Relaxed structures from a DFT study of the reaction Pb (adatom) + Si (top layer) → Pb (top layer) + Si (adatom) (an adatom's exchange into the top layer) on clean Si(001)-2×1, strained by +1.5% in its plane

They can include metastable forms and reference structures, such as a clean host or a free molecule. Learned potentials proposed many of the starting structures, and made any amorphous part.

A slab (H32PbSi112), relaxed in r2SCAN+rVV10 with the first 64 atoms held:
145
Lattice="15.6054 0 0 0 15.6054 0 0 0 25" pbc="T T F"
H 1.951 0.807 6
H 5.852 0.807 6
H 9.753 0.807 6
H 13.655 0.807 6
H 1.951 3.094 6
H 5.852 3.094 6
H 9.753 3.094 6
H 13.655 3.094 6
H 1.951 4.708 6
H 5.852 4.708 6
H 9.753 4.708 6
H 13.655 4.708 6
H 1.951 6.996 6
H 5.852 6.996 6
H 9.753 6.996 6
H 13.655 6.996 6
H 1.951 8.61 6
H 5.852 8.61 6
H 9.753 8.61 6
H 13.655 8.61 6
H 1.951 10.897 6
H 5.852 10.897 6
H 9.753 10.897 6
H 13.655 10.897 6
H 1.951 12.511 6
H 5.852 12.511 6
H 9.753 12.511 6
H 13.655 12.511 6
H 1.951 14.798 6
H 5.852 14.798 6
H 9.753 14.798 6
H 13.655 14.798 6
Si 1.951 1.951 6.955
Si 5.852 1.951 6.955
Si 9.753 1.951 6.955
Si 13.655 1.951 6.955
Si 1.951 5.852 6.955
Si 5.852 5.852 6.955
Si 9.753 5.852 6.955
Si 13.655 5.852 6.955
Si 1.951 9.753 6.955
Si 5.852 9.753 6.955
Si 9.753 9.753 6.955
Si 13.655 9.753 6.955
Si 1.951 13.655 6.955
Si 5.852 13.655 6.955
Si 9.753 13.655 6.955
Si 13.655 13.655 6.955
Si 0 1.951 8.3
Si 3.901 1.951 8.3
Si 7.803 1.951 8.3
Si 11.704 1.951 8.3
Si 0 5.852 8.3
Si 3.901 5.852 8.3
Si 7.803 5.852 8.3
Si 11.704 5.852 8.3
Si 0 9.753 8.3
Si 3.901 9.753 8.3
Si 7.803 9.753 8.3
Si 11.704 9.753 8.3
Si 0 13.655 8.3
Si 3.901 13.655 8.3
Si 7.803 13.655 8.3
Si 11.704 13.655 8.3
Si 3.95 0.001 9.643
Si 3.915 3.909 9.649
Si 7.733 3.902 9.638
Si 11.718 3.901 9.64
Si 3.951 7.798 9.625
Si 7.813 7.796 9.633
Si 11.754 7.803 9.639
Si 15.588 7.797 9.637
Si 3.913 11.701 9.647
Si 7.758 11.714 9.623
Si 11.715 11.708 9.638
Si 15.548 11.704 9.637
Si 11.754 15.602 9.647
Si 15.559 3.911 9.654
Si -0.001 15.604 9.653
Si 7.781 15.595 9.667
Si 1.934 3.931 10.923
Si 9.715 3.897 10.871
Si 1.975 7.82 10.881
Si 9.791 7.83 10.918
Si 1.912 11.719 10.899
Si 9.724 11.708 10.884
Si 1.99 15.586 10.922
Si 9.784 15.571 10.923
Si 5.888 7.761 11.018
Si 5.851 11.731 11.046
Si 13.683 0.009 11.072
Si 5.817 3.895 11.093
Si 13.627 3.898 11.082
Si 13.674 7.794 11.062
Si 13.624 11.717 11.063
Si 5.849 15.591 11.1
Si 9.746 1.95 12.193
Si 1.961 1.958 12.201
Si 9.748 5.847 12.188
Si 1.975 5.911 12.241
Si 1.882 9.757 12.188
Si 9.724 9.797 12.234
Si 5.918 9.725 12.312
Si 1.971 13.637 12.257
Si 9.732 13.608 12.253
Si 13.619 9.751 12.421
Si 5.849 1.945 12.491
Si 13.655 1.953 12.481
Si 13.63 5.85 12.469
Si 5.871 5.854 12.482
Si 5.811 13.644 12.509
Si 13.669 13.669 12.455
Si 3.874 9.754 13.452
Si 3.789 1.84 13.728
Si 11.59 1.858 13.714
Si 0.121 2.036 13.702
Si 7.91 2.072 13.724
Si 7.919 5.707 13.724
Si 0.078 5.763 13.715
Si 11.579 5.954 13.719
Si 11.609 9.69 13.699
Si 7.844 9.78 13.705
Si 0.023 9.891 13.688
Si 0.094 13.535 13.718
Si 7.857 13.601 13.738
Si 11.636 13.732 13.712
Si 3.84 5.977 13.777
Si 3.761 13.588 13.807
Si 8.783 0.019 14.387
Si 8.779 7.766 14.367
Si 0.825 7.853 14.409
Si 0.977 15.573 14.429
Si 2.923 3.911 14.467
Si 10.703 3.902 14.456
Si 10.883 11.715 14.592
Si 3.135 7.98 14.91
Si 2.949 11.544 14.864
Si 0.689 3.905 15.077
Si 11.003 7.827 15.092
Si 3.191 15.558 15.063
Si 11.011 15.596 15.09
Si 8.469 3.89 15.162
Si 0.565 11.685 15.163
Pb 8.285 11.668 15.693
Si 4.304 9.855 15.822
